At the r2SCAN+rVV10 level, a freestanding HfO2 membrane with (100) faces and 6 cation layers, derived from the antipolar orthorhombic Pbca polymorph (hkl for a 10.0 × 5.2 × 5.0 Å cell, ε_biax = +1.5%, bare) (remark: not checked against measurements) shows an in-plane normal stress of the equally strained bulk along the 5.12 Å lattice vector (positive in tension) of 6.47 GPa, a bulk stress σyy at the same strain (y in-plane and perpendicular to the 5.12 Å cell edge, tension positive) of 6.93 GPa and an in-plane shear stress along the 5.12 Å cell axis (absolute value, bulk reference at the same strain) of 0.00 GPa.